Calculated properties

With transition-state theory on r²SCAN+rVV10, we obtain for the isolated Ag adatom on Zn(0001) at an A step (square microfacet) (remark: this method missed its lab check on barriers; only a scale, as the barrier is under 3 kT) a rate per path of descending the step by a hop (25 °C) of 3.5e+11 s⁻¹, a rate per path of descending the step by a hop (100 °C) of 4.7e+11 s⁻¹, a rate per path of descending the step by a hop (250 °C) of 6.4e+11 s⁻¹ and a rate per path of descending the step by a hop (400 °C) of 7.7e+11 s⁻¹.
Calculations on a lone Nb adatom on stepped Ru(0001) at the B step (triangular microfacet) with transition-state theory on RPBE with PBEsol's prefactor (remark: the same calculation in r2SCAN+rVV10 missed its lab check on barriers) yield a rate per path of descending the step by a hop (25 °C) of 0.0025 s⁻¹, a rate per path of descending the step by a hop (100 °C) of 2.5 s⁻¹, a rate per path of descending the step by a hop (250 °C) of 6800 s⁻¹ and a rate per path of descending the step by a hop (400 °C) of 540000 s⁻¹.
With transition-state theory on r²SCAN+rVV10, we obtain for a single Cr adatom at a B step (with a triangular microfacet) of Au(111) (remark: this method missed its lab check on barriers) a rate per path of descending the step by a hop (25 °C) of 910000 s⁻¹, a rate per path of descending the step by a hop (100 °C) of 1.8e+07 s⁻¹, a rate per path of descending the step by a hop (250 °C) of 5.1e+08 s⁻¹ and a rate per path of descending the step by a hop (400 °C) of 3.3e+09 s⁻¹.